Computed values

AlN(10-10) surface with each top-layer Al capped by one NH2 and each top-layer N by one H, band of the antisymmetric C-H stretch of CH3 bonded to N (mixed with the C-H stretch of CH3 bonded to N; the lower in wavenumber of 2 such; 5 modes per cell) at the reacting site after the step N-H* + Hf(NMe2)4 → N-Hf(NMe2)3* + HNMe2, 0.9 nm² cell by r²SCAN+rVV10 (remark: not checked against measurements; noisy force constants; the product may have lower forms) => infrared band strength per cell for out-of-plane polarisation 62 km/mol